Computed values

antifluorite Ir2P, (111)-oriented surface, 6.5-Å-thick slab by r2SCAN+rVV10 => density of states within about 0.2 eV of the Fermi level 0.484 states/eV per atom
titanium platinum nickel germanide Ti2PtNiGe2 in No. 160, (11-20)-oriented surface, 8.1-Å-thick slab by DFT (LDA) => ionization energy 4.44 eV
WSTe in P63mc, sheet, 1 layer by DFT (LDA) (remark: doubtful) => ionization energy 4.61 eV
Pb2Bi2Te5 in Cm, (010) surface, 6.3 Å film by DFT (PBEsol) => ionization energy 4.71 eV
Cd4HgSTe4 in No. 44 by Stillinger-Weber (force field) => transverse speed of sound in a polycrystal 1.812 km/s, elastic Debye temperature 190.3 K
sulvanite-type Cu3Se4Ta by DFT (r2SCAN) => computed band gap 1.78 eV; vs experimental value: band gap 2.35 eV (sulvanite)
ordered Hf0.5Ti0.5Si in No. 11, (010)-oriented surface, 3.7-Å-thick slab by DFT (PBE) => work function 4.16 eV
magnesium tin lead oxide Mg2SnPbO4 in No. 107 by HSE06@PBE => computed band gap 1.98 eV
Fe2O3 in R-3c, (0001) surface, 8.9 Å film by DFT (LDA) => density of states within about 0.2 eV of the Fermi level 1.111 states/eV per atom, spin polarisation near the Fermi level -41.90 %, largest spin moment on one atom 3.449 μB
Pt2AgCu4Al3 in Cm by MACE-MPA-0 (machine-learned potential) (remark: without LO-TO splitting) => highest zone-center phonon 371 cm⁻¹
scandium chromium carbide ScCrC2 in No. 194, (11-20)-oriented surface, 6.5-Å-thick slab by DFT (PBE) (remark: doubtful) => mean distance to the nearest neighbour 1.841 Å, distance between the film's outermost nuclei 4.836 Å, shortest distance between two atoms 1.451 Å
PtSeTe in No. 156, (11-20)-oriented surface, 3.9-Å-thick slab by DFT (PBE) => surface energy 0.47 J/m²
Ge2HfSi2Ti in No. 5 by DFT (PBE) (remark: doubtful: it includes the strain energy of another functional's geometry) => formation energy -0.43 eV per atom
TiTaSi2 in Immm, (100) surface, 8.9 Å film by WC (remark: doubtful: it includes the strain energy of another functional's geometry) => surface energy 2.26 J/m²
lithium tantalum niobium oxide Li2TaNbO6 in No. 146, neutral native Li interstitial (Li_i), pure-element reservoirs, 40-atom supercell by PET-OMat-S (machine-learned potential) => formation energy -1.32 eV
Ge3Si8Sn in No. 1, B at the Si position (B_Si) (site 2 of 8), on 1 of 16 sublattice sites by DFT (r2SCAN) => lattice constant a 3.861 Å, lattice constant b 6.464 Å, lattice constant c 10.29 Å, mean distance from the doped site to its 4 nearest neighbours 2.118 Å, change in volume per atom -3.565 %